TaCl3 adsorbed on the Si-terminated TaSi2(10-12) surface
functional: detailed balance with unit sticking on RPBE//rev-vdW-DF2
remark: the same calculation in rev-vdW-DF2 missed its lab check on binding energies; the surface itself rearranges; may be bound too weakly, as this method favours another spin
log10 of the desorption rate constant in s⁻¹ (200 °C): -13.0
log10 of the desorption rate constant in s⁻¹ (300 °C): -7.7
log10 of the desorption rate constant in s⁻¹ (400 °C): -4.0

reaction Hf(N(CH3)2)2(NH2)* + H* → Hf(N(CH3)2)(NH2)* + HN(CH3)2* on Hf/N-terminated HfN(100)
functional: harmonic transition-state theory on RPBE//rev-vdW-DF2
remark: the program warned about an electronic state; a lower minimum lies just before the saddle; only an estimate, as no saddle converged
log10 of the forward rate constant in s⁻¹ (200 °C, per site at unit coverages): 1.9
log10 of the forward rate constant in s⁻¹ (300 °C, per site at unit coverages): 4.1
log10 of the forward rate constant in s⁻¹ (400 °C, per site at unit coverages): 5.7

amorphous Al2O3 surface with an OH density of 7.2 nm⁻², reaction [C4H9O3P]H* + Mo(NtBu)2(NMe2)2 → [C4H9O3P]Mo(NtBu)2(NMe2)* + HNMe2 (Mo(NtBu)2(NMe2)2 = bis(tert-butylimido)bis(dimethylamido)molybdenum) at a full inhibitor layer of butylphosphonic acid (bound by BuPO3H2 + OH* → PC4H10O3* + H2O; 5.4 per nm²), at a gas pressure of 10 Pa, in a 1.11 nm² simulation cell
functional: transition-state theory on ωB97M-V//r2SCAN+rVV10
remark: not checked against measurements; crowded by its periodic images; one patch of a glass that a learned potential made; the reference layer relaxed to a lower form; the slab has a lower form; with estimated vibrations
Arrhenius activation energy of the reaction from the adsorbed state (250 °C): 1.09 eV
log10 of the rate constant of the reaction from the adsorbed state in s⁻¹ (250 °C): 2.0

single Cr atom on free-standing ML 1H-WS2 with one empty S column
functional: rev-vdW-DF2 on r2SCAN+rVV10 geometries
remark: not checked against measurements; assumes that the spin changes freely
barrier to pass through the sheet from where it lands: 2.88 eV

[TiCl3(OH)(H2O)2](aq), distorted octahedron, spin multiplicity 1
functional: ωB97M-V/SMD//B3LYP-D4 with no outer waters
HOMO energy: -10.396 eV
LUMO energy (may be a diffuse state): -1.041 eV
continuum solvation energy: -110.0 kJ/mol
dipole moment: 11.37 D

HNMe2 adsorbed on Si(111), with one CH3 on each top Si atom, non-dissociative adsorption, θ = 0.87 nm⁻²
functional: r2SCAN+rVV10
deformation energy of the surface: 0.01 eV
deformation energy of the adsorbate: 0.00 eV
interaction energy of the deformed adsorbate and surface: -0.30 eV
nonlocal dispersion term of the adsorption energy: -0.17 eV

InP (F-43m) at 6.25% Si occupancy of the P site (1.2×10²¹ Si atoms per cm³), ordered neutral dopants, r2SCAN+rVV10 lattice parameters of the pristine host, spin-orbit coupling neglected
functional: LAK on r2SCAN geometries
remark: not checked against measurements
Fermi level below the valence band edge (undoped host with as many holes in jellium): 0.256 eV

layered hexagonal (held flat) Al0.75Sc0.25N with Y on 16.7% of the cation sites, clamped to the wurtzite phase's (0001) plane at 0% biaxial strain, one quasi-random Al28Sc12Y8N48 cell
functional: DFT (LDA)
remark: not checked against measurements
energy relative to the wurtzite film: 187.9 meV per formula unit

the aqueous cleavage of the Si-Br bond of SiH2(SiH3)-Br (a cluster model of silicon after a halogen's etch) by water (helped by HF), 3 further explicit waters, etchant at 1 mol/L, associative path
functional: ωB97M-V/SMD//B3LYP-D4
remark: this method missed its lab check
Gibbs energy of the reactant complex relative to the separated reactants (25 °C): 27.4 kJ/mol
Gibbs energy of the intermediate relative to the separated reactants (adduct, 25 °C): 12.2 kJ/mol
Gibbs energy of the second transition state relative to the separated reactants (Si-Br breaks and 2 H transfers, 25 °C): 17.2 kJ/mol
Gibbs energy of the product complex relative to the separated reactants (25 °C): 0.2 kJ/mol

sinoite (Si2N2O), B substituting for Si neighboring an O-on-N antisite, charge 0, atom: Si with 2 O at 1.62 to 1.64 Å and 2 N at 1.72 Å, 1.6 Å from the defect
functional: r2SCAN ΔSCF
remark: such values missed their lab check; the frozen core may make Si's shifts 10 to 20% too large
core-level Si 2p binding-energy shift (relative to the perfect crystal): 0.35 eV
initial-state part of the Si 2p shift (relative to the perfect crystal): 0.22 eV
final-state (screening) part of the Si 2p shift (relative to the perfect crystal): 0.13 eV

alpha-Al, Al-vacancy-assisted migration of Al-site In, path: the lowest for long-range travel
functional: DFT-r2SCAN
remark: the same calculation in PBEsol missed its lab check
lowest principal value of the saddle's elastic dipole less the ground state's orientation average (positive if it expands the crystal): -0.5 eV
middle principal value of the saddle's elastic dipole less the ground state's orientation average (positive if it expands the crystal): 1.9 eV
highest principal value of the saddle's elastic dipole less the ground state's orientation average (positive if it expands the crystal): 5.9 eV

hydrolytic Si–N scission by liquid H2O in a Si(NH2)3-NHSiF3 cluster representing silicon nitride, competing associative path, not the lowest found, 3 extra explicit waters, pure water
functional: LC-ωPBE-D3(BJ)/SMD//B3LYP-D4
remark: this method missed its lab check; ωB97M-V's Si-N barriers are far below those from measured etch rates
Gibbs energy barrier at 25 °C (largest rise from the reactants or any minimum reached first): 99.9 kJ/mol